## Hg4CdSe4S (Imm2)
DFT (r2SCAN) results
bulk modulus: 52 GPa

## Mg2SnGeP4 (I-4)
derived from HSE06, and from the study of doping limits (r2SCAN, against HSE06's band edges) results
Fermi energy range ΔEF between the two doping limits: 1.22 eV

## RbGaSe3 (P2_1/c)
hybrid DFT (HSE06) results
calculated minimum direct energy gap: 2.63 eV

## beta-TeO3
DFT (r2SCAN) results
dimensionless Fröhlich parameter α (electrons): 1.49
binding energy of the large electron polaron: 106.9 meV
mp* (large electron polaron): 0.709 m_e
Fröhlich hole–LO-phonon coupling constant α: 4.31
Fröhlich polaron binding energy for holes: 321.9 meV
Fröhlich polaron mass for holes: 11.998 m_e

## MnAsSe4 (C2/m)
r2SCAN+rVV10 results
ρ: 5.55 g cm⁻³
decomposition energy ΔEd (compound minus competing phases): 46 meV per atom
cohesive energy per atom: 3.24 eV atom⁻¹
N(EF): 0.25 per eV per atom

## ScInS3 (Cmc2_1), gap: HSE06, wavelength: 589, thickness: 500
DFT (r2SCAN) results
calculated Kane energy at the minimum direct band gap: 0.36 eV

## Nb2S (P4/nmm)
DFT (r2SCAN) results
bulk modulus: 74 GPa

## InGa(BO3)2 (R-3)
hybrid DFT (HSE06) results
calculated minimum direct energy gap: 5.61 eV

## Gd2HgO4 (C2/m), (001) surface
DFT (r2SCAN) results
ionization energy: 6.16 eV

## NASICON-type AgTi2(PO4)3
DFT (r2SCAN) results
ρ: 3.49 g cm⁻³
decomposition energy ΔEd (compound minus competing phases): -30 meV per atom
cohesive energy per atom: 5.72 eV atom⁻¹

## Ni7Al16SnO32 (Cm), element: Ni
PBEsol+U+V (U and V by linear response) results
energy gap at the PBEsol+U+V level: 1.02 eV

## Li3Pu2Rh4 (I4/mmm)
DFT (r2SCAN) results
proportion of the equilibrium particle surface occupied by the dominant facet type: 53 %
flatness of the equilibrium crystal shape: 2.25
elongation of the Wulff polyhedron: 1
E_form (5 nm NP): -0.227 eV atom⁻¹

## Li2TiN2 (P-3m1)
hybrid DFT (HSE06) results
calculated electronic band gap: 1.90 eV

## BaZnPF (P4/nmm)
hybrid DFT (HSE06) results
calculated electronic band gap: 1.24 eV

## Ag13Au3 (Amm2)
DFT (r2SCAN) results
net magnetization: 0.00 μB/atom

## Ta4C2N (R-3m), Ca at infinite dilution
DFT (r2SCAN) results
enthalpy of solution of Ca: -0.87 eV
solution energy of Ca referenced to its chemical potential at saturation: 0.13 eV
ΔV per Ca atom: 3.7 Å^3

## Sc2Ir5BeB2 (P4/mbm), (100) surface
DFT (r2SCAN) results
surface energy γ: 2.72 J m⁻²

## NdMn4Al8 (I4/mmm)
DFT (r2SCAN) results
remark: 4f levels left out
calculated electronic band gap: 0.00 eV

## ilmenite NaBiO3
hybrid DFT (HSE06) results
calculated electronic band gap: 2.69 eV
experiment: band gap 2.6 eV

## La3CoSn7 (Amm2), (104) surface, no spin
r2SCAN+rVV10 results
surface energy γ: 1.01 J m⁻²

## MnIr5 (-211) surface (P2/m), slab: large
RPBE results
adsorption energy of CO calculated with the RPBE functional: -2.13 eV

## InGaSnO5 (Pnma)
DFT (r2SCAN) results
ΔHf: -1.84 eV atom⁻¹

## Cs2HgBr4 (Pnma)
DFT (r2SCAN) results
ρ: 4.46 g cm⁻³
decomposition energy ΔEd (compound minus competing phases): -1 meV per atom
cohesive energy per atom: 2.46 eV atom⁻¹

## orthorhombic CaMoO3, double counting: following, kelvin: 600
r2SCAN+DMFT at 600 K results
magnetic-ion share of the DMFT DOS at the gap edge where that share is smaller (0 if gapless or if a wide band sets the gap): 0.00 %